DFT results

r²SCAN+rVV10 predicts that a surface Si atom (bonded to 4 O, and to O of the adsorbate; 1.0 Å below the adsorbate-free surface's top heavy atom; one of 2 alike) beside intact adsorbed Si(nPr)(OMe)3 on dehydrated amorphous SiO2 with strained, exposed Si sites and 1.4 free OH/nm² (0.69 nm⁻² coverage) (remark: one small patch, and a learned potential made the glass; the surface is metastable, as it has a lower form) has a Si-O bond length (min) of 1.66 Å, a largest bonded Si–O distance of 1.74 Å and a Si–O bond length to the adsorbate of 1.87 Å.
HSE06 on r²SCAN geometries predicts that an O atom (bonded to 2 In and 2 Zn; 3.75 Å from the defect) at interstitial H (charge +1; as a hydroxyl; nearest metals In at 2.8 Å, Zn at 2.9 Å, In at 3.0 Å, Zn at 3.0 Å and In at 3.1 Å) in low-density non-crystalline InGaZnO4 (mass density 5.24 g/cm³) (remark: such values missed their lab check; a learned potential made the glass; includes a lasting rearrangement of the glass) has an electric quadrupole coupling constant C_Q of the O-17 nucleus of 3.13 MHz.